DFT results

Task: estimate the r²SCAN result for the Mo/Ti/Mo structure with (110)-oriented bcc Mo on both sides of 2 monolayers of (0001)-oriented hcp Ti (from bottom to top, 15:14:15 cell coincidence, strain no more than 0.9%, close-packed rows aligned) (remark: this method missed its lab check; an idealized interface; a layer is distorted or partly rebuilt).
Answer: work of adhesion (between the Ti and the upper Mo) 4.85 J/m²

Q: What does transition-state theory on r2SCAN+rVV10 give for the reaction Si-Si + H2O → Si-OH + H-Si of one molecule with one Si-Si bond in hydrogenated amorphous silicon, with 10% H (modelled as H12Si108) (at one 2.45 Å bond picked for a low transition state, with the attacked Si bonded to 1 H and 3 Si, and the leaving Si to 4 Si at angles of 109°, 119° and 122° to the bond) (remark: not checked against measurements; a learned potential made the glass; may be several orders of magnitude too high; no tunnelling or back reaction)?
A: The log10 of the rate constant in s⁻¹ (once the molecule is beside the bond, 25 °C) is -7.4.

Q: What does harmonic transition-state theory on r2SCAN+rVV10//rev-vdW-DF2 give for the reaction RuCl2(CO)3* + Si* → RuCl(CO)3* + SiCl* on Ru/Si-terminated CsCl-type RuSi(110) (remark: the same calculation in rev-vdW-DF2 missed its lab check on barriers)?
A: The log10 of the forward rate constant in s⁻¹ (200 °C, per site at unit coverages) is 7.8, the log10 of the forward rate constant in s⁻¹ (300 °C, per site at unit coverages) is 8.7, the log10 of the forward rate constant in s⁻¹ (400 °C, per site at unit coverages) is 9.3 and the log10 of the backward rate constant in s⁻¹ (300 °C, per site at unit coverages) is -0.2.

Task: estimate the rev-vdW-DF2 result for a single germanium atom substituted into the tungsten lattice 1.5 Å beneath the (100) face.
Answer: height of Ge above the clean surface's top atoms -1.36 Å, displacement of Ge from the lattice site 0.31 Å, distance from Ge to the nearest W 2.50 Å, Bader charge of Ge -0.34 e and largest displacement of a host atom 0.19 Å

Q: What does r2SCAN+rVV10 give for tris(acetylacetonato)ruthenium adsorbed on amorphous TiO$_2$ with 4.1 OH/nm² (simulation cell cross-section 1.46 nm²) (remark: a lower, reacted state exists; one patch of a glass that a learned potential made)?
A: The change in the cell's dipole moment on adsorption (positive if its positive end points outward) is 0.65 e Å, the zero-point correction to the adsorption energy is 0.06 eV and the harmonic entropy of adsorption (250 °C, 1 bar) is -242 J/(mol K).

Q: What does r2SCAN ΔSCF on r2SCAN+rVV10 geometries give for an N atom (in C2H8NSi; bonded to H, C and Si; accepting an H bond from O, donating an H bond to O) of the adsorbed product of the step O-SiH2(NEt2)* → O-SiH2(NHEt)* + CH2=CH2 (earlier: SiH2(NEt2)2 binds at O-H and loses NEt2 as HNEt2) on α-cristobalite SiO2(101) with 4.9 single silanols per nm² (coverage 0.61 per nm²) (remark: its lab check passed, but had no case like this; the product may have lower forms)?
A: The core-level N 1s binding energy (from the vacuum level of the adsorbate-free surface, calibrated to one measured line) is 404.36 eV.

Task: estimate the ωB97X-D3(BJ) result for gaseous Pt(NH2NH)(CH3)3.
Answer: dipole moment 2.94 D

Task: estimate the ωB97M-V/SMD//B3LYP-D4 result for the aqueous cleavage of the Ti-O bond of Ti(OH)3-OTi(OH)3 (a cluster model of TiO2) by HF with H3O⁺ (3 further explicit waters, etchant at 1 mol/L, its parts already together, a path on which the metal first binds the new group) (remark: this method missed its lab check; the change with temperature is unreliable; the metal has fewer neighbors than in many solids, so may react far more easily than its film; the metal may hold too few waters; ωB97M-V's barriers on metals are below measured ones; forms with a further bridge, which can be much lower, were left out).
Answer: Gibbs energy barrier at 80 °C (largest rise from the reactants or any minimum reached first) 53.7 kJ/mol and log10 of the Eyring rate per bond in s⁻¹ (80 °C, 1 mol/L of preassociated etchant) 4.9

Task: estimate the r2SCAN on r2SCAN+rVV10 geometries result for intact adsorbed Hf(OEt)4 on β-Si$_3$N$_4$(0001) (6.0 NH$_2$/nm², 6.0 NH/nm²) (adsorption density 0.67 nm⁻²).
Answer: shift of the vacuum level by the adsorbate (relative to the adsorbate-free surface) 0.21 eV

Task: estimate the CCSD(T)//ωB97X-D3(BJ) result for the gas-phase ion-pair formation e⁻ + SiH3OO → SiH3O⁺ (rearranged) + O⁻ + e⁻ (parent molecule: silylperoxyl radical) (remark: not checked against measurements).
Answer: thermochemical threshold energy at 0 K 7.34 eV

Q: What does optB88-vdW//rev-vdW-DF2 give for NH$_2$N* → NH$_2$* + N* on Mo(110) (remark: the same calculation in rev-vdW-DF2 missed its lab check)?
A: The activation barrier from the adsorbed reactant is 0.53 eV.

Q: What does BEEF-vdW on rev-vdW-DF2 geometries give for an ordered monolayer of the carboxylic acid C5H10O2 (R-COOH → RCOO* + H*, R = butyl, H* on a surface anion) on bare monoclinic HfO$_2$(-111) substrate (packing density 2.29 molecules/nm², 1 per supercell) (remark: this kind of calculation missed its lab check; such changes were mostly too negative)?
A: The change in work function on coating (the step in the vacuum level, with no band bending) is -1.45 eV.